* ZrAgGa (P-62m, No. 189): DFT (r2SCAN) partial DOS of Zr 4d states at E<sub>F</sub> per eV and Zr atom 0.57, partial DOS of Ag 4d states at E<sub>F</sub> per eV and Ag atom 0.035, partial DOS of Ga 4s states at E<sub>F</sub> per eV and Ga atom 0.003, partial DOS of Ga 4p states at E<sub>F</sub> per eV and Ga atom 0.18
* TlCuAlF<sub>6</sub> (C2, No. 5): DFT (r2SCAN) average volume per atom 15 Å³/atom
* ScZrGaAl (P2/m, No. 10): DFT (r2SCAN) V<sub>zz</sub>(Sc) -1.54 ×10²¹ V/m², scandium electric field gradient (EFG) asymmetry parameter 0.00, absolute value of eQV_zz/h at the scandium nucleus 8.17 MHz, highest-frequency Sc NQR line 1.75 MHz, V<sub>zz</sub>(Zr) -3.95 ×10²¹ V/m², zirconium electric field gradient (EFG) asymmetry parameter 0.45
* AgNi(SO<sub>4</sub>)F (P-1, No. 2): r2SCAN+U elastic constant C<sub>24</sub> -4.5 GPa, elastic constant C<sub>25</sub> 13.3 GPa, elastic constant C<sub>26</sub> -14.7 GPa, elastic constant C<sub>34</sub> -18.3 GPa, elastic constant C<sub>35</sub> 7.6 GPa, elastic constant C<sub>36</sub> -4.3 GPa